Calculated properties

DFT-PBEsol gives 2-atom Mg cluster on H-covered Si(100)-(2×1), each dimer atom bearing one H (lowest form found, unreacted with the surface) (remark: the same calculation in r2SCAN+rVV10 missed its lab check) an E_form per atom (vs. bulk metal) of 1.06 eV and a cluster binding energy per atom with respect to atoms in vacuum (> 0 if bound) of 0.66 eV. RPBE//rev-vdW-DF2 gives the reaction Ni(iPr-dad)2* → Ni(iPr-dad)* + iPr-dad* on Ni(111) (iPr-dad: 1,4-diisopropyl-1,4-diazabutadiene) (remark: the barrier may be far too high, as the path may not begin at the reactant's lowest pose; DFT didn't follow the whole path; the reactant is unbound in this method, so this means little) a forward barrier E_a,fwd, referenced to the adsorbed reactant of 1.22 eV. r2SCAN+rVV10//rev-vdW-DF2 predicts that ZrI* → Zr* + I* on the Si-terminated ZrSi2(021) surface (c < a < b setting) (remark: this method puts whole depositions too far uphill) has a surface reaction energy ΔE, each adsorbate in its own cell of 0.44 eV. RPBE//rev-vdW-DF2 gives the surface reaction CO2(a) → CO(a) + O(a) on the Si termination of tetragonal WSi2(112) in the presence of 12.9 preadsorbed O atoms per nm² (1.24 nm² cell) (remark: the surface itself rearranges; the layer rearranges into a higher form than its reference, and a lower one may exist; may include a further rebuilding of the surface) a reverse barrier height, E_b,rev, from products at infinite separation on the surface of 1.76 eV, an energy of the activated complex relative to the reactant in the gas phase of 1.38 eV and a coverage-induced shift of the transition-state energy from its clean-surface value, both relative to the gas phase of 1.02 eV. r2SCAN on HSE06 geometries predicts that Al-site La neighboring O-site C in sapphire (alumina) (charge -1, spin 1/2, about C1 symmetry, nucleus: C with 3 Al at 1.89 to 1.96 Å and 1 La at 2.32 Å, part of the defect and with the most spin) has a site spin magnetisation (Voronoi-cell integration) of 0.739 electrons. DFT-r2SCAN gives polar orthorhombic (Pca21) Hf0.5Zr0.5O2 with Y on 12.5% of the cation sites and F on 6.25% of the anion sites (stress-free, one quasi-random Hf14Zr14Y4O60F4 cell, single domain, axis 1 the long one and 3 along the polarization as counted from fluorite) (remark: not checked against measurements) an e33 of -1.21 C/m², an e31 of -1.61 C/m², an e32 of -1.39 C/m², an e15 of -0.26 C/m² and an e24 of 0.61 C/m². transition-state theory with Eckart tunneling on r2SCAN-D4//ωB97X-D3(BJ) gives the homogeneous gas reaction in which BCl2CH2CH3 and Zn(C2H5)2 swap ligands to yield BCl(CH2CH3)2 and Zn(C2H5)Cl (remark: not checked against measurements) a log10 of the bimolecular rate constant in cm³/(molecule·s) at 100 °C (high-pressure limit) of -16.9, a log10 of the bimolecular rate constant in cm³/(molecule·s) at 200 °C (high-pressure limit) of -16.7, a log10 of the bimolecular rate constant in cm³/(molecule·s) at 300 °C (high-pressure limit) of -16.5 and a log10 of the bimolecular rate constant in cm³/(molecule·s) at 400 °C (high-pressure limit) of -16.4. PBE0-D3(BJ)//ωB97X-D3(BJ) gives the homogeneous gas-phase step Ni(2,4-pentanedionate)2 + NH2 ⟶ Ni(CH3C(O)CHC(CH2)O)(2,4-pentanedionate) + NH3 (acac: acetylacetonate) (remark: the same calculation in ωB97M-V missed its lab check on transition metals' reaction enthalpies; a ground state's spin is unsure) a heat of reaction ΔH at 298 K of -56.7 kJ mol⁻¹.